DFT results

Formula; Space group; System; Method; Calculated band gap [eV]; expt.
chalcopyrite CdGeAs₂; #122; -3% uniaxial strain parallel to [110]; DFT (PBEsol); 0.00; unstrained CdGeAs2 (chalcopyrite, I-42d): band gap 0.53 eV (298 K)